Computed values

compound & system & theory & remark & result \\
\hline
Al vacancy close to the Si₃N₄/Al₀.₂₅Ga₀.₇₅N interface for the two polar orientations of Al₀.₂₅Ga₀.₇₅N & Al₀.₂₅Ga₀.₇₅N side of interface 1 (metal face (0001), against Si₃N₄), 5.8 Å deep, coordinated by 4 N & hybrid DFT (HSE06) & one site in one model; this method missed its lab check & position of the vertical -1 → -2 level above the top of the valence band of Al₀.₂₅Ga₀.₇₅N 2.55 eV; Franck-Condon relaxation energy in charge state -2 after the vertical transition from -1 0.68 eV; position of the vertical -2 → -1 level above the top of the valence band of Al₀.₂₅Ga₀.₇₅N 1.24 eV; Franck-Condon relaxation energy in charge state -1 after the vertical transition from -2 0.64 eV; configuration coordinate displacement ΔQ for the -1/-2 transition 2.1 amu^½ Å \\
nitrogen vacancy (V_N) in the vicinity of the Al₂O₃/Al₀.₂₅Ga₀.₇₅N(0001) interface & 0.9 Å deep in Al₀.₂₅Ga₀.₇₅N from interface 2, the N-polar (0001̄) face of Al₀.₂₅Ga₀.₇₅N in contact with Al₂O₃, coordinated by 1 Al and 3 Ga & hybrid DFT (HSE06) & one site in one model; one charge is only metastable; this method missed its lab check & position of the vertical 0 → -1 level above the top of the valence band of Al₀.₂₅Ga₀.₇₅N 4.51 eV; Franck-Condon relaxation energy in charge state -1 after the vertical transition from 0 0.46 eV; position of the vertical -1 → 0 level above the top of the valence band of Al₀.₂₅Ga₀.₇₅N 3.30 eV; Franck-Condon relaxation energy in charge state 0 after the vertical transition from -1 0.75 eV; configuration coordinate displacement ΔQ for the 0/-1 transition 2.5 amu^½ Å \\
interstitial oxygen near the interfaces of SiO₂ with the two polar faces of Al₀.₂₅Ga₀.₇₅N & 2.4 Å into the Al0.25Ga0.75N from interface 2, the N face, (000-1), of Al0.25Ga0.75N against SiO2, bonded to 2 Al + 2 Ga at charge +2, bonded to 2 Al + 1 Ga at charge -2 & hybrid DFT (HSE06) & one site in one model; a metastable level; includes a wider rearrangement of the stack; the defect moves or rebonds away from this site; its depth differs with its charge; this method missed its lab check; includes rebonding & position of the vertical +1 → 0 level above the top of the valence band of Al₀.₂₅Ga₀.₇₅N 3.06 eV; Franck-Condon relaxation energy in charge state 0 after the vertical transition from +1 1.62 eV; configuration coordinate displacement ΔQ for the +1/0 transition 13.2 amu^½ Å \\